DFT results

r2SCAN ΔSCF on r2SCAN+rVV10 geometries predicts that a surface Al atom (bonded to 5 O, and to O of the adsorbate; 2.0 Å below the adsorbate-free surface's top heavy atom) beside intact adsorbed hexafluoroacetylacetone (enol) on amorphous Al₂O₃ with 7.2 OH groups/nm² (surface concentration Γ = 0.90 nm⁻²) (remark: its lab check passed, but had no case like this; one small patch, and a learned potential made the glass; the surface is metastable, as it has a lower form; its calibration, in a metal, may not carry over) has an Al 2p3/2 BE (vs. E_vac of the adsorbate-free surface, one-point calibration to experiment) of 79.95 eV.